Ti3Ir2Pd(101) surface (space group No. 123), 11.1-Å-thick slab; r2SCAN+SOC (remark: doubtful: it includes the strain energy of another functional's geometry); surface energy σ 2.38 J/m²
Sr2RuCo3Ge4 (space group No. 21); r2SCAN meta-GGA; density of states within about 0.4 eV of the Fermi energy 0.549 states/eV per atom
Nb2Co(101) surface (space group No. 140), 9.6-Å-thick slab; DFT-LDA; density of states within about 0.2 eV of the Fermi energy 1.195 states/eV per atom
MgPtIn4 (space group No. 140), point defect Ni(Pt), substituted fraction x = 1/4; DFT (PBEsol); density of states within about 0.4 eV of the Fermi energy 0.382 states/eV per atom
matlockite-type GdOCl(100) surface, 9.7-Å-thick slab; HSE06 hybrid DFT; calculated bandgap 5.25 eV
Co4Ni (space group No. 87); PET-OMat-S (machine-learned potential); lowest q = 0 optical phonon frequency ν_opt (minus sign if imaginary) 187.9 cm⁻¹
BeZn3Se4 (space group No. 215); HSE06 hybrid DFT; calculated maximum bandgap in the neighbourhood of the Fermi energy 3.004 eV; calculated HOMO-LUMO energy gap ΔEHL 3.004 eV
Au2Ag3Pd5Sn2 (space group No. 8); DFT (PBEsol) (remark: doubtful); ΔE_mix vs. Amm2 AuAg4Sn and Amm2 AuPd4Sn -13.40 meV atom⁻¹